Computed values

Compound, System, Theory, Remark, Result
free pair of neutral magnesium and lead atoms, "lowest-energy state found, with respect to the isolated atoms", scalar-relativistic r²SCAN, "not checked against measurements; lacks spin-orbit coupling, which matters here", pair potential V(r) at r = 1.6 Å 12.17 eV; pair potential V(r) at r = 1.8 Å 5.496 eV; pair potential V(r) at r = 2 Å 2.035 eV; pair potential V(r) at r = 2.2 Å 0.252 eV; pair potential V(r) at r = 2.4 Å -0.607 eV; pair potential V(r) at r = 2.6 Å -0.956 eV
free pair of neutral boron and tungsten atoms, "lowest-energy state found, with respect to the isolated atoms", scalar-relativistic CCSD(T), "not checked against measurements; lacks spin-orbit coupling, which matters here", pair potential V(r) at r = 0.7 Å 188.6 eV; pair potential V(r) at r = 0.8 Å 111.1 eV; pair potential V(r) at r = 0.9 Å 66.01 eV; pair potential V(r) at r = 1 Å 39.56 eV; pair potential V(r) at r = 1.1 Å 23.36 eV; pair potential V(r) at r = 1.2 Å 13.53 eV
free pair of neutral palladium and thallium atoms, "lowest-energy state found, with respect to the isolated atoms", scalar-relativistic MP2, not checked against measurements, pair potential V(r) at r = 0.9 Å 486.9 eV; pair potential V(r) at r = 1 Å 309.8 eV
free pair of neutral magnesium and phosphorus atoms, "lowest-energy state found, with respect to the isolated atoms", scalar-relativistic CCSD(T), not checked against measurements, pair potential V(r) at r = 1.5 Å 9.138 eV; pair potential V(r) at r = 1.6 Å 6.025 eV; pair potential V(r) at r = 1.8 Å 2.195 eV